Computed values

amorphous InGaZnO4 generated with a cooling rate of 3 K/ps, O atom (neighbours Ga at 1.89 Å (which has 5 O), Zn at 1.95 Å (4 O), In at 2.16 Å (6 O)), no defects, quench #8, broadening = 1 eV, energy calibrated to expt. ZnO peak by r²SCAN with a full core hole (remark: such values missed their lab check; a learned potential made the glass) -> onset of the O K-edge absorption (where the cross-section reaches 0.25 Mb) 531.99 eV, centroid of the O K-edge absorption (over 528 to 548 eV) 538.71 eV, peak energy of the O K-edge absorption (1st of 3 peaks) 533.6 eV, peak energy of the O K-edge absorption (2nd of 3 peaks) 536.4 eV, peak energy of the O K-edge absorption (3rd of 3 peaks) 546.4 eV